r²SCAN predicts that tetragonal Hf2IrNi3Si4 (P-4m2) has a lattice constant a of 3.734 Å and a lattice constant c of 9.859 Å.

GGA-PBEsol gives tetragonal CaCl4CsRb (100) (I4mm) (13.3 Å thick layer) a computed smallest direct gap of 4.825 eV.

r2SCAN+D3(BJ)-ATM gives the (110) surface of Zr4PdAu (P4/mmm) (9.3 Å film) (remark: doubtful: it includes the strain energy of another functional's geometry) a surface energy of 2.0 J/m².

HSE gives Ta4Cr7Mo (C2221) (middle pair) a density of states within about 0.4 eV of the Fermi level of 0.628 states/eV per atom.

PET-OMAD-S (machine-learned potential) gives orthorhombic AgRb2S4Ta (010) (Fddd) (16.9 Å thick layer) a surface energy of 0.2 J/m².

r²SCAN gives Ti6Nb3Fe2Co (Cmmm) a net moment of 0.1 μB per atom.

r²SCAN gives a neutral copper vacancy (V_Cu) in tetragonal CuSiY (P4/nmm) (relative to the pure elements, supercell of 24 atoms) a defect formation energy of 1.0 eV.

PET-OMat-S (machine-learned potential) predicts that trigonal AgIn2Ni2 (P3m1) has a bulk modulus of 95 GPa.

MACE-MPA-0+D3(BJ) (machine-learned potential) gives substitutional antimony on the selenium site (Sb_Se) in rhombohedral CsHSe (R3m) (site fraction 1/16) a substitution energy of 2.2 eV.

MACE-MPA-0 (machine-learned potential) gives trigonal CuPd2Sc3 (P-3m1) (remark: without LO-TO splitting) a top optical phonon of 186 cm⁻¹.

HSE predicts that IrCo4Ag3 (P3m1) has a density of states within about 0.2 eV of the Fermi level of 0.260 states/eV per atom, a spin polarisation near the Fermi level of -0.13 % and a largest spin moment on one atom of 2.254 μB.

r²SCAN predicts that tetragonal Al4CoNi2Pt (110) (P4mm) (10.2 Å thick layer) has a surface energy of 1.7 J/m².

r2SCAN+D3(BJ) gives hexagonal tungsten dinitride (11-20) (P6_422) (6.8 Å thick layer) a computed band gap of 0.0 eV.

HISS predicts that the (100) surface of CoCu4Al5 (C2/m) (15.0 Å film) has a work function of 4.1 eV.

LDA predicts that orthorhombic GaInSSe (Pmn2_1) has a lowest optical phonon at the zone centre (negative if imaginary) of 42.76 cm⁻¹.

HSE predicts that Y3InO6 (R-3) has a lattice constant a of 9.495 Å and a lattice constant c of 11.06 Å.

GGA-PBEsol predicts that the (11-20) surface of MnRhAs (P63mc) (8.1 Å film) has a mean distance to the nearest neighbour of 2.436 Å, a distance between the film's outermost nuclei of 6.491 Å and a shortest distance between two atoms of 2.405 Å.

BLYP predicts that substitutional silicon on the germanium site (Si_Ge) (site 2 of 3) in monoclinic Ge4Ta3Ti3 (C2) (site fraction 1/12) (remark: doubtful: it includes the strain energy of another functional's geometry) has a substitution energy of -0.5 eV.

r²SCAN gives a (001) film of MgPd2As (about 8 Å thick (on the ordered crystal's own axes), with In for the outermost Mg) a work function of 4.7 eV.

GGA-PBEsol gives tetragonal Cu4Ni4Rh (100) (I4/mmm) (7.6 Å thick layer) a density of states within about 0.2 eV of the Fermi level of 1.255 states/eV per atom, a spin polarisation near the Fermi level of -42.38 % and a largest spin moment on one atom of 0.646 μB.

MACE-MPA-0 (machine-learned potential) predicts that a neutral B vacancy in CeNi4B (P6/mmm) (36-atom cell, from the pure elements) has a defect formation energy of 1.2 eV.

SOGGA gives triclinic Ga2LaSr (P-1) a density of states within about 0.4 eV of the Fermi level of 0.896 states/eV per atom.

GGA-PBEsol gives the (010) surface of Y3Sc2InN6 (Cmmm) (7.1 Å film) a surface energy of 1.2 J/m².

HISS predicts that trigonal Nb2Ru3Ti (P-3m1) has a computed band gap of 0.0 eV.

HSE gives tetragonal CoFeNi2Pt4 (I4/mmm) a density of states within about 0.2 eV of the Fermi level of 0.383 states/eV per atom, a spin polarisation near the Fermi level of -48.00 % and a largest spin moment on one atom of 3.604 μB.

HSE predicts that substitutional chromium on the manganese site (Cr_Mn) in B2 MnPd (Pm-3m) (site fraction 1/16) has a substitution energy of 0.8 eV.

LDA predicts that Sn3Si3C4Ge2 (Cm) (remark: doubtful: it includes the strain energy of another functional's geometry) has an energy of formation of 0.5 eV per atom.

GGA-PBEsol gives trigonal HfMg2Pt3 (10-10) (P-3m1) (11.8 Å thick layer) a surface energy of 1.7 J/m².

B1WC gives a neutral arsenic vacancy (V_As) (4-fold site) in rhombohedral As3Be4Na (R-3m) (32-atom supercell) (remark: doubtful) a net spin moment of the cell of 0.500 μB and a largest spin moment on one atom of 0.064 μB.

LDA predicts that tetragonal AuBaSiZn2 (I4mm) has a density of states within about 0.2 eV of the Fermi level of 0.381 states/eV per atom.

HSE predicts that a neutral O vacancy in CdTiTeO6 (P312) (27-atom cell, from the pure elements) (remark: doubtful: it includes the strain energy of another functional's geometry) has a defect formation energy of 2.7 eV.

HSE predicts that substitutional arsenic on the oxygen site (As_O) (site 1 of 3) in theta-aluminum oxide (site fraction 1/36) has a lattice constant a of 11.83 Å, a lattice constant b of 2.920 Å, a lattice constant c of 5.745 Å, a mean distance from the doped site to its 3 nearest neighbours of 2.368 Å and a change in volume per atom of 2.847 %.